DFT results

Eu$_2$SBr$_2$ (R-3m) by r2SCAN+rVV10 → 300 K effective density of valence-band states N$_V$ 4.6e+20 cm^-3, energy separation to the next valence band of the same spin 0.00 eV
BiIrCl6 (C2) by r2SCAN+rVV10 → effective mass m$_n$* for electrons 11° away from [101] 0.98 m0, electron effective mass m$_e$* along the b direction 2.8 m0, effective mass m$_n$* for electrons 7° away from [10−1] 3.8 m0